| crystal | symmetry | case | observed | functional | result |
|---|---|---|---|---|---|
| TiNb2Mo5 | Cm | - | - | LDA | mean density of states in a window of roughly ±0.2 eV centred on E_F 0.676 states/eV per atom |
| ordered Mg0.25Zn0.75O | Pmm2 | -1% equibiaxial strain in (001) | - | rigid-ion Morse (force field) | strain energy per atom 0.571 meV/atom; mean in-plane stress σ_∥ (positive = tensile) -0.804 GPa |
| CuZnTe2 | Pmc21 | - | - | SevenNet-l3i5 (machine-learned potential) | lowest Γ-point phonon frequency excluding acoustic modes (imaginary reported as negative) 21.44 cm-1 |
| PtH4 | I41md | +2% biaxial strain in the (001) plane | - | PET-OMAD-S (machine-learned potential) | cell volume per atom 7.9 A^3/atom |
| K2ReF4Cl2 | P4/mmm | at 6 GPa | - | PBE | cell volume per atom 17.5 A^3/atom |
| germanium selenide | - | 2D sheet, biaxial strain ε_∥ = +2% | - | PBEsol | ionization potential 4.62 eV |
| Ba2InSbSe5 | Cmc21 | - | - | MACE-MPA-0 (machine-learned potential) | E_f -1.19 eV atom⁻¹ |
| rutile hafnium oxide | P42/mnm | - | HfO2 (phase not stated): smallest direct gap 5.9 eV | PBEsol+U | calculated E_g^dir 3.811 eV |
| ScBiAl2O6 | R3 | - | - | RPBE | electron effective mass 0.65 mₑ |
| ordered Ta0.25Nb0.75O2 | Pmmm | +1% equibiaxial strain in (010) | - | SevenNet-0 (machine-learned potential) | strain energy per atom 3.386 meV/atom; mean in-plane stress σ_∥ (positive = tensile) 4.353 GPa |
| CoAuSe4 | P21/c | - | - | PBE | a-axis lattice constant 6.506 Å; b-axis length 6.015 Å; c 6.045 Å; density 8.040 g/cc; mean nearest-neighbor separation 2.453 Å; lattice angle β of the conventional cell 93.08 deg |
| hafnium carbide | P63/mmc | - | - | rSCAN | mean density of states in a window of roughly ±0.2 eV centred on E_F 0.075 states/eV per atom |